Calculated properties

[r2SCAN] Ga₂Hf₃Sb(010) surface in Pbcm, Hf-terminated, with Sb beneath: mean tensile surface stress (τ11 + τ22)/2 = 1.8 N/m
[r2SCAN+rVV10] AgC₆F₅(310) surface in Cmcm, terminated by F (out of C₂F₂), with F (out of C₂F₂), C, CF (out of C₂F), F, C (out of C₂F), F, C₂F (out of C₂F₂), C, 2 Ag, C, C₂F (out of C₂F₂) and C beneath: mean tensile surface stress (τ11 + τ22)/2 = 0.1 N/m
[r2SCAN] Ni₄Ti₃(10-11) surface in R-3, terminated by half a layer of Ni, with Ni and Ti beneath: mean tensile surface stress (τ11 + τ22)/2 = 2.2 N/m
[r2SCAN] Ba2IrO4 in I41/acd, (103) surface, ending in BaO2 over Ir: mean tensile surface stress (τ11 + τ22)/2 = -0.6 N/m
[r2SCAN] TiIr in Pm-3m, (111) surface, ending in half a plane of Ti over Ir: mean tensile surface stress (τ11 + τ22)/2 = 2.3 N/m
[r2SCAN+rVV10] MoK₂OCl₅(011) surface in Pnma, KCl-terminated, with Cl and OCl beneath: mean tensile surface stress (τ11 + τ22)/2 = 0.0 N/m
[r2SCAN] MoP4 in C2/c, (001) surface, ending in 2 P over Mo: mean tensile surface stress (τ11 + τ22)/2 = 1.0 N/m
[r2SCAN] Al₃NiY₃Ge₂(10-10) surface in P-62m, Y-terminated, with Ge beneath: mean tensile surface stress (τ11 + τ22)/2 = 1.5 N/m